Calculated properties

HSE06 run on Si dangling bond (backed by two Si and one O) with added H near the interface of HfO2/SiO2 on Si(001) (model 2), 0.6 Å into the Si from interface 1, the upper (001) face of Si against SiO2 (remark: one site in one model; a lower structure may be missing; this method missed its lab check) finished: E_b (positive if bound) vs. H_i at a depth of 6.5 Å in Si, at E_F = E_v(Si) = 2.00 eV, binding energy E_B (reference: H interstitial 6.5 Å into the Si, E_F = (E_C + E_V)/2 in Si, positive means bound) = 2.81 eV, hydrogen binding energy relative to its interstitial position 6.5 Å into the silicon (Fermi energy at the conduction-band minimum of Si, positive if favourable) = 2.58 eV